First-principles data

| Formula | Symmetry | System | Theory | Remark | Calculated smallest direct gap [eV] |
|---|---|---|---|---|---|
| PdP2 | C2/c | (100) surface, 5.9 Å film | PBE | doubtful: the gap is so narrow that the bands may be crossed or inverted | 0.227 |
| BiSbSe3 | R3m | - | HSEsol | doubtful: the step to a band edge, which was taken from another method's bands, may not hold here | 0.148 |